Simulation summary

## orthorhombic Ba$_3$Pt$_2$Sn$_7$ (space group #65)
DFT-r2SCAN results
C$_{abs}$/V of a small sphere in water (400–700 nm): 20 μm²/μm³
C$_{abs}$/V of a small sphere in water (700–1350 nm): 5.7 μm²/μm³

## monoclinic Tl$_2$AgHg$_2$Br$_8$ (space group #12)
r2SCAN+rVV10 results
C$_{abs}$/V of a small sphere in water (400–700 nm): 4.0 μm²/μm³
C$_{abs}$/V of a small sphere in water (700–1350 nm): 3.1 μm²/μm³

## Zr2MnCoIr2Al2 (space group P-4m2)
DFT-r2SCAN results
C$_{abs}$/V of a small sphere in water (400–700 nm): 8.4 μm²/μm³
C$_{abs}$/V of a small sphere in water (700–1350 nm): 5.1 μm²/μm³

## cubic In$_7$Sb (space group #225)
DFT-r2SCAN results
C$_{abs}$/V of a small sphere in water (400–700 nm): 5.0 μm²/μm³
C$_{abs}$/V of a small sphere in water (700–1350 nm): 1.3 μm²/μm³

## Ca2MgIr4P3 (space group P-4m2)
DFT-r2SCAN results
C$_{abs}$/V of a small sphere in water (400–700 nm): 16 μm²/μm³
C$_{abs}$/V of a small sphere in water (700–1350 nm): 5.0 μm²/μm³

## orthorhombic V$_6$MoGe (space group #65)
DFT-r2SCAN results
C$_{abs}$/V of a small sphere in water (400–700 nm): 9.3 μm²/μm³
C$_{abs}$/V of a small sphere in water (700–1350 nm): 3.9 μm²/μm³

## trigonal CeAl$_2$Ge$_2$ (space group #164)
DFT-r2SCAN results
C$_{abs}$/V of a small sphere in water (400–700 nm): 11 μm²/μm³
C$_{abs}$/V of a small sphere in water (700–1350 nm): 7.3 μm²/μm³

## tetragonal Pb$_8$Te (space group #139)
DFT-r2SCAN results
C$_{abs}$/V of a small sphere in water (400–700 nm): 10 μm²/μm³
C$_{abs}$/V of a small sphere in water (700–1350 nm): 2.9 μm²/μm³

## CsTlPbBi2 (space group I-4m2)
r2SCAN+rVV10 results
C$_{abs}$/V of a small sphere in water (400–700 nm): 13 μm²/μm³
C$_{abs}$/V of a small sphere in water (700–1350 nm): 5.5 μm²/μm³

## trigonal Sr$_2$PtSn$_6$ (space group #164)
DFT-r2SCAN results
C$_{abs}$/V of a small sphere in water (400–700 nm): 13 μm²/μm³
C$_{abs}$/V of a small sphere in water (700–1350 nm): 4.5 μm²/μm³

## Ti8CN2 (space group C2/m)
DFT-r2SCAN results
C$_{abs}$/V of a small sphere in water (400–700 nm): 15 μm²/μm³
C$_{abs}$/V of a small sphere in water (700–1350 nm): 5.4 μm²/μm³

## La2Ni3IrGe4 (space group P4mm)
DFT-r2SCAN results
C$_{abs}$/V of a small sphere in water (400–700 nm): 21 μm²/μm³
C$_{abs}$/V of a small sphere in water (700–1350 nm): 6.8 μm²/μm³

## tetragonal Hf$_3$Mn$_2$In (space group #123)
DFT-r2SCAN results
C$_{abs}$/V of a small sphere in water (400–700 nm): 7.9 μm²/μm³
C$_{abs}$/V of a small sphere in water (700–1350 nm): 3.2 μm²/μm³

## HfNbS4 (space group C2/m)
r2SCAN+rVV10 results
C$_{abs}$/V of a small sphere in water (400–700 nm): 15 μm²/μm³
C$_{abs}$/V of a small sphere in water (700–1350 nm): 7.7 μm²/μm³

## tetragonal TiNbRu$_2$ (space group #123)
DFT-r2SCAN results
C$_{abs}$/V of a small sphere in water (400–700 nm): 7.0 μm²/μm³
C$_{abs}$/V of a small sphere in water (700–1350 nm): 4.1 μm²/μm³

## tetragonal LaHfZrIr$_2$ (space group #119)
DFT-r2SCAN results
C$_{abs}$/V of a small sphere in water (400–700 nm): 15 μm²/μm³
C$_{abs}$/V of a small sphere in water (700–1350 nm): 6.0 μm²/μm³

## EuRh3B2 (space group P6/mmm)
DFT-r2SCAN results
C$_{abs}$/V of a small sphere in water (400–700 nm): 16 μm²/μm³
C$_{abs}$/V of a small sphere in water (700–1350 nm): 5.8 μm²/μm³

## tetragonal Ti$_5$VPd$_4$ (space group #123)
DFT-r2SCAN results
C$_{abs}$/V of a small sphere in water (400–700 nm): 16 μm²/μm³
C$_{abs}$/V of a small sphere in water (700–1350 nm): 4.8 μm²/μm³

## tetragonal Ni$_2$AlSi (space group #123)
DFT-r2SCAN results
C$_{abs}$/V of a small sphere in water (400–700 nm): 17 μm²/μm³
C$_{abs}$/V of a small sphere in water (700–1350 nm): 7.7 μm²/μm³

## orthorhombic BaIrSb$_2$ (space group #63)
r2SCAN+rVV10 results
C$_{abs}$/V of a small sphere in water (400–700 nm): 18 μm²/μm³
C$_{abs}$/V of a small sphere in water (700–1350 nm): 9.4 μm²/μm³

## SmZn12 (space group I4/mmm)
DFT-r2SCAN results
C$_{abs}$/V of a small sphere in water (400–700 nm): 8.0 μm²/μm³
C$_{abs}$/V of a small sphere in water (700–1350 nm): 4.0 μm²/μm³

## tetragonal Sc$_2$VRu$_5$Si$_2$ (space group #127)
DFT-r2SCAN results
C$_{abs}$/V of a small sphere in water (400–700 nm): 8.4 μm²/μm³
C$_{abs}$/V of a small sphere in water (700–1350 nm): 2.4 μm²/μm³

## tetragonal Sr$_2$MgAg$_4$Sn$_3$ (space group #115)
DFT-r2SCAN results
C$_{abs}$/V of a small sphere in water (400–700 nm): 24 μm²/μm³
C$_{abs}$/V of a small sphere in water (700–1350 nm): 7.0 μm²/μm³

## monoclinic Mg$_4$Al$_3$ (space group #12)
DFT-r2SCAN results
C$_{abs}$/V of a small sphere in water (400–700 nm): 4.3 μm²/μm³
C$_{abs}$/V of a small sphere in water (700–1350 nm): 1.7 μm²/μm³